Mg₂Sn₂GeO₈ (C2) was studied in HSE06+BSE, where its n(589 nm) with excitonic effects equals 1.968.
Ta₄N₃ (I4/mmm) was studied in r2SCAN (remark: without LO-TO splitting), where its ω_max(Γ) equals 641 1/cm.
Within HSE06, AcScTeO₆ (P312) (+2% [0001] uniaxial strain) is found to have an a-axis lattice constant of 5.336 Å, a c of 5.410 Å, a volumetric mass density of 6.170 g/cm3, a nearest-neighbor distance averaged over all atoms of 2.014 Å, a minimum first-shell coordination distance d_min of Ac of 2.558 Å and a longest Ac–neighbour distance in the first coordination sphere of 2.558 Å.
TaIr2B4 (Immm) (on the lattice of TaCo2B4) was studied in PET-OMat-S (machine-learned potential), where its min. optical phonon freq. at Γ (imag. as negative) equals 127.1 1/cm.